Simulation summary

When the neutral aluminum vacancy (V_Al) in ordered CuAl0.5Ga0.5O2 in P-3m1 (simulation box of 32 atoms) is calculated with DFT-PBEsol, the mean outward relaxation of the nearest neighbours around the defect is 0.157 angstrom and the largest atomic shift in the host crystal is 0.160 angstrom.